First-principles data

Q: What does GGA-PBEsol give for the (110) face of YbIr in Pm-3m (13.9 Å thick film) (remark: doubtful)?
A: The density of electronic states g(E) within roughly 0.2 eV on either side of the Fermi level is 4.119 states/eV per atom.

Task: estimate the GGA-PBEsol result for the (100) surface of HfRuPtSi2 in I-4m2 (3.9 Å film) (remark: doubtful).
Answer: density of electronic states g(E) within roughly 0.2 eV on either side of the Fermi level 0.406 states/eV per atom

Q: What does GGA-PBEsol give for TbRu2P2 in I4/mmm?
A: The density of electronic states g(E) within roughly 0.2 eV on either side of the Fermi level is 1.332 states/eV per atom, the spin polarization around the Fermi energy is -70.91 % and the largest on-site spin moment is 5.847 μB.

Q: What does r²SCAN give for the (10-10) face of Sc3CoIn in P63/mmc (17.7 Å thick film)?
A: The density of electronic states g(E) within roughly 0.2 eV on either side of the Fermi level is 0.762 states/eV per atom.

Q: What does HSE06 give for the (10-10) face of LuCuAl in P-62m (12.1 Å thick film) (remark: doubtful)?
A: The density of electronic states g(E) within roughly 0.2 eV on either side of the Fermi level is 0.457 states/eV per atom.

Q: What does HSE06 give for the (010) surface of Ti2W in P21/m (4.5 Å film)?
A: The density of electronic states g(E) within roughly 0.2 eV on either side of the Fermi level is 1.042 states/eV per atom.

Task: estimate the r²SCAN result for Hf3Nb2C3N2 in I4/mmm.
Answer: density of electronic states g(E) within roughly 0.2 eV on either side of the Fermi level 0.311 states/eV per atom

Q: What does r²SCAN give for a thin film exposing the (100) face of Ti2C (thickness ~10 Å, Cr replacing the outermost Ti atoms)?
A: The density of electronic states g(E) within roughly 0.2 eV on either side of the Fermi level is 0.599 states/eV per atom, the spin polarization around the Fermi energy is 27.03 % and the largest on-site spin moment is 3.037 μB.